With LDA against the same structure, we obtain for tetragonal Lu₂Ge₂O₇ (compare: structure) a LDA energy above the lower-energy polymorph in the trial report of 66 meV per atom.